Calculated properties

crystal, space group, method, effective mass of electrons [m₀]
Be3Cd3SeTe5, #156, hybrid DFT (HSE06), 0.18